{"compound": "CuTe2I", "space_group": "P21/c", "method": "r2SCAN+rVV10, averaged at 300 K", "mean hole mass [mₑ]": 2.86}
{"compound": "Cs2Sn2O3", "space_group": "Pm-3m", "method": "r2SCAN+rVV10, averaged at 300 K", "mean hole mass [mₑ]": 0.65}